Calculated properties

Q: What does r²SCAN give for K1 O8 Sc1 Se2 in C2/m?
A: The K 3p orbital occupancy per atom is 6.0, the occupied K 3p band center relative to the valence band maximum is -10.46 eV, the Sc 3d orbital occupancy per atom is 1.1, the occupied Sc 3d band center relative to the valence band maximum is -3.10 eV, the Se 4p orbital occupancy per atom is 1.4 and the occupied Se 4p band center relative to the valence band maximum is -5.24 eV.